Crystal & Case & Method & Remark & Result \\
\hline
thermal ALD of MoSi2 on Si-terminated hexagonal MoSi2(10-11) by sequential exposure to MoO2Br2, SiH4 and H2 & doses: 10 Pa for 2 s then 100 Pa for 10 s then 100 Pa for 10 s, with 5 s purges & a mean-field microkinetic model on r2SCAN+rVV10//rev-vdW-DF2 (worse than guessing on published processes) & this model missed its lab check; some by-products' volatility is assumed; saturation is unsure, as dense layers rebuild the surface; no growth of MoSi2, with solid SiO2 favoured; that may be false, as this functional puts deposition too far uphill; not yet steady & net growth per cycle (GPC) of Mo at 300 °C 0.00 atoms/nm²; net growth per cycle (GPC) of Si at 300 °C 0.0086 atoms/nm² \\
thermal ALD of Mo on Mo(110) from MoCp2Cl2, then H2O & doses: 10 Pa for 2 s then 100 Pa for 10 s, with 5 s purges & a mean-field microkinetic model on rev-vdW-DF2 (worse than guessing on published processes) & this model missed its lab check; the precursor already loosens a ligand as it lands; the model has no sink for the precursor's carbon, so any that stays limits growth; saturation is unsure, as dense layers rebuild the surface; no growth of Mo, with solid C favoured; that may be false, as this functional puts deposition too far uphill & net growth per cycle (GPC) of Mo at 100 °C 0.00 atoms/nm²; net growth per cycle (GPC) of Mo at 200 °C 0.00 atoms/nm²; net growth per cycle (GPC) of Mo at 300 °C 0.00 atoms/nm² \\
MoBr4/SiH4 thermal ALD of Mo5Si3 (MoBr4 dosed first) on Si-terminated Mo5Si3(110) & doses: 10 Pa for 2 s then 100 Pa for 10 s, with 5 s purges & a mean-field microkinetic model on r2SCAN+rVV10//rev-vdW-DF2 (worse than guessing on published processes) & this model missed its lab check; growth from the precursor alone may be false; some by-products' volatility is assumed; no growth of Mo5Si3; that may be false, as this functional puts deposition too far uphill; the outcome rests on a by-product's vapour pressure, which is very unsure & net growth per cycle (GPC) of Mo at 400 °C 0.00 atoms/nm²; net growth per cycle (GPC) of Si at 400 °C 0.00 atoms/nm² \\